Computed values

We ran GGA-PBE on the (11-20) face of ordered Sn0.5Ge0.5 [R-3m] (8.8 Å thick hydrogen-passivated film) and found that its electron affinity χ is 4.3 eV. We ran GGA-PBE on a two-dimensional crystal of Bi3 S3 Sb1 Te3 (remark: doubtful) and found that its electron affinity χ is 4.9 eV. When the (11-20) face of ordered CdS0.5Se0.5 [P3m1] (t_film = 6.3 Å) is calculated with GGA-PBEsol, the electron affinity χ is 4.1 eV. We ran GGA-PBE on the (11-20) face of As1 Bi1 Ga1 In1 [R3m] (t_film = 13.2 Å) and found that its electron affinity χ is 3.9 eV. When a sheet of Al3BN4 is calculated with GGA-PBE, the electron affinity χ is 2.4 eV. When a two-dimensional crystal of ordered Hf0.5Zr0.5S2 [P2/m] (2-layer-thick film) is calculated with LDA, the electron affinity χ is 5.6 eV. We ran GGA-PBEsol on the (001) surface of rock-salt PbTe [Fm-3m] (9.6 Å film) and found that its electron affinity χ is 3.8 eV. Measurements on PbTe (Fm-3m) find an electron affinity of 4.7 eV. When the (11-20) face of ZnSiP2 (zinc silicon diphosphide) [P3m1] (t_film = 3.7 Å) is calculated with GGA-PBE, the electron affinity χ is 4.2 eV. We ran GGA-PBEsol on the (11-20) face of ordered Cd0.75Zn0.25Se [P3m1] (t_film = 10.5 Å) and found that its electron affinity χ is 4.3 eV. When a (11-20)-cut slab of YAlO3 (yttrium monoaluminate) (approximately 11 Å thick, indexed in the ordered unit cell, with Se on the outermost O sites) is calculated with LDA, the electron affinity χ is 4.5 eV. We ran PW91 on the (010) face of ordered Ga0.4Al0.6As0.4Sb0.6 [Cm] (t_film = 6.4 Å) and found that its electron affinity χ is 4.6 eV. We ran GGA-PBE on the (110) face of ordered Ge0.5Si0.5O2 [C222_1] (t_film = 10.2 Å) and found that its electron affinity χ is 4.5 eV. When the (001) face of YNbO4 (yttrium orthoniobate) [P2/c] (t_film = 10.5 Å) is calculated with GGA-PBEsol, the electron affinity χ is 3.7 eV. We ran r²SCAN on a two-dimensional crystal of hexagonal gallium monosulfide (4-layer-thick film) and found that its electron affinity χ is 3.9 eV. We ran GGA-PBEsol on the (010) face of ordered Hf0.5Zr0.5O2 [P2_1/m] (t_film = 5.4 Å) and found that its electron affinity χ is 2.3 eV. When the (010) face of orthorhombic silver indium disulfide (t_film = 8.2 Å) is calculated with HSE06@PBE, the electron affinity χ is 4.3 eV.